{"compound": "clean Al(111)", "system": "ordered monolayer of the alcohol C12H26O (R-OH → RO* + ½ H2, R = dodecyl), areal density 4.84 nm⁻², 1-molecule supercell", "method": "BEEF-vdW on rev-vdW-DF2 geometries", "remark": "not checked against measurements; a thicker slab binds a little more weakly", "reaction energy per molecule relative to the uncoated surface and gas-phase molecules (negative = favorable) [eV]": -1.53}
{"compound": "amorphous In-Zn-O with In:Zn = 1:5", "system": "O atom (bonded to 1 In and 3 Zn at 1.88 to 2.30 Å), defect-free, melt-quenched sample 3", "method": "r²SCAN with semicore states", "remark": "such values missed their lab check; a learned potential made the glass", "oxygen-17 quadrupolar coupling C_Q [MHz]": 2.92}
{"compound": "N dangling bond (backed by two Si) with S in place of the N near the interface of SiO2 on Si3N4", "system": "in the amorphous Si3N4, 4.4 Å away from interface 1", "method": "hybrid DFT (HSE06)", "remark": "one site in one model", "M_tot (spin) for charge state 0 [Bohr magnetons]": 0.00, "shortest bond distance from the S atom, to a neighbouring Si, charge state 0 [Å]": 2.099, "IAO partial charge on S (charge state 0) [e]": -0.42}
{"compound": "baddeleyite-type hafnia", "system": "Nb(Hf)-Sr(Hf) complex, charge 0, spin 1/2, about C1 symmetry, nucleus: Hf with 7 O at 1.97 to 2.41 Å, 2.09 Å from the atom with the most spin", "method": "PBEsol on HSE06 geometries", "remark": "this charge is never the stable one", "∫(ρ↑ − ρ↓) dV over the atom's Voronoi cell [electrons]": -0.009}